Simulation summary

With r2SCAN, we obtain for Lu2ScSiC in Cmcm an energy above competing phases of 50 meV/atom and a states at Fermi level of 0.39 per eV per atom.